Within GGA-PBEsol, a cluster of 4 Sn atoms on the clean β-Mo2N(001) surface (lowest-energy structure lying parallel to the surface) is found to have a closest Sn···Sn contact within the cluster of 3.05 angstrom, a shortest distance to a surface N atom of 2.55 angstrom, a sum of the Bader charges of the cluster atoms of -0.10 e, a Hirshfeld net spin population N↑ − N↓ of the cluster of 0.0 μB and a cluster adhesion energy referenced to the unrelaxed gas-phase cluster in its supported shape (positive means bound) of 10.76 eV.
Sn 3-mer on clean Si(100) reconstructed p(2×2) with buckled dimers (lowest-energy structure lying parallel to the surface) was studied in r2SCAN+rVV10, where its closest Sn···Sn contact within the cluster equals 3.06 angstrom, its shortest distance to a surface Si atom equals 2.70 angstrom, its Hirshfeld net spin population N↑ − N↓ of the cluster equals 0.0 μB and its cluster adhesion energy referenced to the unrelaxed gas-phase cluster in its supported shape (positive means bound) equals 7.46 eV.
Within r2SCAN+rVV10, 6-atom Sn cluster on the W(110) surface (lowest-energy structure lying parallel to the surface) is found to have a closest Sn···Sn contact within the cluster of 3.03 angstrom, a shortest distance to a surface W atom of 2.77 angstrom, a sum of the Bader charges of the cluster atoms of -0.08 e, a Hirshfeld net spin population N↑ − N↓ of the cluster of 0.0 μB and a cluster adhesion energy referenced to the unrelaxed gas-phase cluster in its supported shape (positive means bound) of 18.45 eV.